Computed values

- indium gallium phosphide InGa6P7 [R3m], substitutional zinc on the gallium site (Zn_{Ga}) (site 1 of 6), substituted fraction x = 1/18: DFT-HSE06 theoretical energy gap between occupied and unoccupied states 0.000 eV
- AgNO3 [R-3c], neutral N vacancy, 30-atom cell: DFT-PBEsol theoretical energy gap between occupied and unoccupied states 0.452 eV
- Ba2MgSeO6 [Fm-3m]: DFT-HSE06 theoretical energy gap between occupied and unoccupied states 2.647 eV
- Pb3Sn2S4Se [C2], Ge substituting for Pb (site 3 of 3), 1 in 15: LC-ωPBE theoretical energy gap between occupied and unoccupied states 4.789 eV
- wurtzite indium antimonide, substitutional cadmium on the indium site (Cd_{In}), 6.25% Cd substitution: DFT-r2SCAN theoretical energy gap between occupied and unoccupied states 0.000 eV
- ordered InP0.625As0.375 [P3m1], neutral indium on the phosphorus site (In_{P}) (site 1 of 5), supercell size: 48 atoms: DFT-HSE06 (remark: doubtful: the moment doesn't fit the electron count, so bands are partly filled on this k-mesh) theoretical energy gap between occupied and unoccupied states 0.000 eV, net spin magnetic moment per cell 1 μ_B, maximum local spin moment 0.134 μ_B
- Mg8PSe7 [Imma], middle dopant pair: revPBE0 theoretical energy gap between occupied and unoccupied states 2.266 eV, net spin magnetic moment per cell 2 μ_B, maximum local spin moment 0.498 μ_B
- Cd5HgSe6 [Cm]: vdW-DF2 theoretical energy gap between occupied and unoccupied states 0.065 eV
- ordered In0.8Al0.2P0.6Sb0.4 [I-4m2], substitutional tellurium on the antimony site (Te_{Sb}), substituted fraction x = 1/6: DFT-HSE06 theoretical energy gap between occupied and unoccupied states 0.000 eV
- alpha-lead dioxide, substitutional aluminum on the lead site (Al_{Pb}), substituted fraction x = 1/8: r2SCAN+rVV10 theoretical energy gap between occupied and unoccupied states 0.000 eV
- Cs2SnHgBr6 [R-3], neutral Cs vacancy, 30-atom cell: SOGGA theoretical energy gap between occupied and unoccupied states 0.000 eV
- Cd3Hg2ZnTe6 [Pm], neutral Te interstitial, 24-atom cell: HSE12s (remark: doubtful: the cell, or its vacuum, may be too small for this result) theoretical energy gap between occupied and unoccupied states 0.000 eV
- hexagonal Ge2Bi2Te5 [P-3m1], neutral Li interstitial, 36-atom cell: rev-vdW-DF2 theoretical energy gap between occupied and unoccupied states 0.000 eV
- In2Al5As5Sb2 [Cm], substitutional lead on the indium site (Pb_{In}) (site 2 of 2), substituted fraction x = 1/6: DFT-PBEsol theoretical energy gap between occupied and unoccupied states 0.000 eV
- In6GaAlP8 [R3m], neutral Li interstitial, 48-atom cell: DFT-HSE06 theoretical energy gap between occupied and unoccupied states 0.000 eV
- Pb2Bi2S3Po2 [P-3m1], neutral hydrogen interstitial defect (H_{i}), supercell size: 36 atoms: rVV10 (remark: doubtful: the cell's symmetry or starting geometry may have kept it from a lower structure) theoretical energy gap between occupied and unoccupied states 0.043 eV
- intermetallic RuAl2 [I4/mmm]: BEEF-vdW theoretical energy gap between occupied and unoccupied states 0.000 eV
- ordered NbAs0.25P0.75 [Pm]: r2SCAN+D3(BJ) theoretical energy gap between occupied and unoccupied states 0.000 eV
- cadmium tin arsenide (CdSnAs2) [P-4m2], substitutional silicon on the arsenic site (Si_{As}), substituted fraction x = 1/16: DFT-HSE06 (remark: doubtful: the cell isn't fully relaxed) theoretical energy gap between occupied and unoccupied states 0.000 eV
- In4Ga2P3Sb3 [C2], neutral phosphorus on the indium site (P_{In}) (site 2 of 2), supercell size: 24 atoms: DFT-PBEsol (remark: doubtful: it relaxed to a cell whose proportions differ from the given one's by over 8%) theoretical energy gap between occupied and unoccupied states 0.000 eV
- barium vanadium oxide Ba2V3O9 [P21]: DFT-PBEsol theoretical energy gap between occupied and unoccupied states 0.031 eV
- cadmium tin selenide CdSnSe2 [P-1], neutral hydrogen interstitial defect (H_{i}), supercell size: 24 atoms: DFT-r2SCAN theoretical energy gap between occupied and unoccupied states 0.000 eV
- RaCuB2O5 [C2], Au substituting for Cu, 1 in 6: PBE0 theoretical energy gap between occupied and unoccupied states 3.084 eV, net spin magnetic moment per cell 6 μ_B, maximum local spin moment 0.759 μ_B
- ordered In0.8Ga0.2P0.4Sb0.6 [P1]: r2SCAN+D3(BJ) theoretical energy gap between occupied and unoccupied states 0.107 eV
- In6AlAs5Sb2 [P1], neutral arsenic vacancy (V_{As}) (site 5 of 5), supercell size: 28 atoms: DFT-r2SCAN theoretical energy gap between occupied and unoccupied states 0.000 eV
- intermetallic La7Rh3 [P63mc], substitutional cobalt on the rhodium site (Co_{Rh}), substituted fraction x = 1/12: DFT-HSE06 theoretical energy gap between occupied and unoccupied states 0.000 eV
- ordered Cd0.5Zn0.5O [P2]: WC theoretical energy gap between occupied and unoccupied states 0.056 eV
- ordered Mg0.25Cd0.25Zn0.5Te [R3m], substitutional bismuth on the tellurium site (Bi_{Te}) (next to 1 Cd and 3 Zn), substituted fraction x = 1/16: DFT-HSE06 theoretical energy gap between occupied and unoccupied states 0.000 eV
- Hg2Ge2PAs3 [C2], S substituting for As (site 2 of 2), 8.33% S: DFT-HSE06 theoretical energy gap between occupied and unoccupied states 0.000 eV
- beta-aluminum titanate, substitutional chromium on the aluminum site (Cr_{Al}), 25% Cr substitution: WC theoretical energy gap between occupied and unoccupied states 0.750 eV
- LaNiBi [F-43m], neutral Ni-on-Bi antisite, 24-atom cell: DFT-HSE06 theoretical energy gap between occupied and unoccupied states 0.000 eV
- ordered Ge0.375Si0.625 [I-42m], neutral silicon vacancy (V_{Si}) (next to 4 Si), supercell size: 64 atoms: DFT-r2SCAN theoretical energy gap between occupied and unoccupied states 0.000 eV